trigonal potassium trichloride (No. 165) / r²SCAN / r2SCAN high-frequency relative permittivity 3.26
monoclinic CsSb2F7 (No. 5) / r²SCAN / r2SCAN high-frequency relative permittivity 2.55
trigonal cesium silver antimony bromide (No. 164) / r²SCAN / r2SCAN high-frequency relative permittivity 3.86
tetragonal Na2LiNbS4 (No. 82) / r²SCAN / r2SCAN high-frequency relative permittivity 3.82
rhombohedral SrCdGe2O6 (No. 146) / r²SCAN / r2SCAN high-frequency relative permittivity 3.94
monoclinic Cs2LiPS4 (No. 15) / r²SCAN / r2SCAN high-frequency relative permittivity 3.17
orthorhombic Ca3PbS4 (No. 65) / r²SCAN / r2SCAN high-frequency relative permittivity 5.62
AgScS2 (P-421m) / r²SCAN / r2SCAN high-frequency relative permittivity 9.20
tetragonal Sr2AtIF2 (No. 99) / r²SCAN / r2SCAN high-frequency relative permittivity 3.56
Cu2As3P (P-1) / r²SCAN / r2SCAN high-frequency relative permittivity 17.79
ClO2 (P-1) / r²SCAN / r2SCAN high-frequency relative permittivity 5.29
tetragonal Ca2IBrF2 (No. 99) / r²SCAN / r2SCAN high-frequency relative permittivity 3.36
beta-lithium orthovanadate / r²SCAN / r2SCAN high-frequency relative permittivity 3.06
tetragonal RaBiO2Br (No. 141) / r²SCAN / r2SCAN high-frequency relative permittivity 4.08
monoclinic AgMoO2(AsO4) (No. 14) / r²SCAN / r2SCAN high-frequency relative permittivity 4.34
tetragonal AgZnVO4 (No. 82) / r²SCAN / r2SCAN high-frequency relative permittivity 3.90
trigonal SrMg2Sb2 (No. 164) / r²SCAN / r2SCAN high-frequency relative permittivity 8.48
AgZn2InTe4 (Pmn21) / r²SCAN / r2SCAN high-frequency relative permittivity 8.34
monoclinic Cs2HfBrCl5 (No. 8) / r²SCAN / r2SCAN high-frequency relative permittivity 2.90
rhombohedral HfSeS (No. 160) / r²SCAN / r2SCAN high-frequency relative permittivity 9.03 [observed: HfSeS (CdI2 type, P-3m1): electronic permittivity = 9.8 (in the basal plane, 298 K, infrared reflectance)]
hexagonal TlLaSe2 (No. 194) / r²SCAN / r2SCAN high-frequency relative permittivity 6.99
monoclinic Sr2BiTaO6 (No. 12) / r²SCAN / r2SCAN high-frequency relative permittivity 5.00
monoclinic tin tungstate (No. 9) / r²SCAN / r2SCAN high-frequency relative permittivity 6.24
GePBr7 (R3m) / r²SCAN / r2SCAN high-frequency relative permittivity 2.88
Ag2BeGeTe4 (I-4) / r²SCAN / r2SCAN high-frequency relative permittivity 11.31
ThMg2C2 (P-3m1) / r²SCAN / r2SCAN high-frequency relative permittivity 12.87
BaSnS2 (P21/c) / r²SCAN / r2SCAN high-frequency relative permittivity 6.95
cubic NaPaKr2Cl6 (No. 225) / r²SCAN / r2SCAN high-frequency relative permittivity 2.71
RbBiS2 (C2/c) / r²SCAN / r2SCAN high-frequency relative permittivity 5.10
tetragonal zirconia / r²SCAN / r2SCAN high-frequency relative permittivity 5.07 [observed: electronic permittivity = 4.9 (tetragonal, orientation average)]
Lu2Sn2O7 (Fd-3m) / r²SCAN / r2SCAN high-frequency relative permittivity 4.07
Rb2KPtH3 (P4/mmm) / r²SCAN / r2SCAN high-frequency relative permittivity 3.82